{"compound": "3-atom zinc cluster on the bare (0001) face of β-Si3N4", "system": "lowest form found, unreacted with the surface", "method": "r²SCAN+rVV10", "remark": "this method missed its lab check; the intact adatom is only metastable; the surface is metastable, as it has a lower form", "binding energy per atom against isolated adatoms (positive if bound) [eV]": 0.44, "energy to detach one atom as an isolated adatom [eV]": 1.43}
{"compound": "a-Al3O3N", "system": "reaction Al-N + H2 → Al-H + H-N of one molecule with one Al-N bond, at one 1.92 Å bond picked for a low transition state, with the attacked Al bonded to 1 O and 3 N, and the leaving N to 4 Al at angles of 101°, 106° and 133° to the bond", "method": "r²SCAN on r²SCAN+rVV10 geometries", "remark": "barely checked against measurements; a learned potential made the glass; other bonds change too; probably about 0.2 eV too low, to judge by coupled cluster on molecules; the search is unsure in glasses with a metal", "transition-state energy (relative to the free gas and the empty glass) [eV]": 1.56, "activation barrier (from the molecule's lowest state beside the bond) [eV]": 0.78}
{"compound": "elementary step Mo(N(CH3)2)4(ads) → Mo(N(CH3)2)3(ads) + N(CH3)2(ads) on an Mo(321) surface precovered by 5.4 Al per nm²", "system": "1.67 nm² cell", "method": "harmonic transition-state theory on r²SCAN+rVV10//rev-vdW-DF2", "remark": "the same calculation in rev-vdW-DF2 missed its lab check on clean surfaces' barriers; may be too fast, as any rise to the separated fragments isn't counted", "log10 of the forward rate constant in s⁻¹ (200 °C)": 11.6, "log10 of the forward rate constant in s⁻¹ (300 °C)": 11.9, "log10 of the forward rate constant in s⁻¹ (400 °C)": 12.2, "log10 of the reaction probability per collision from the gas (300 °C)": 0.0}
{"compound": "diamond cubic elemental silicon", "space_group": "Fd-3m", "system": "pair made of Na at an interstitial site and an Au substitutional, net spin 1 μB at charge +1 and 0 μB at charge 0", "method": "DD-r²SCAN", "remark": "the spin is unsure", "mass-weighted displacement ΔQ between the charge states (+1/0) [amu^½ Å]": 1.58, "largest displacement of an atom between the charge states (+1/0) [Å]": 0.10}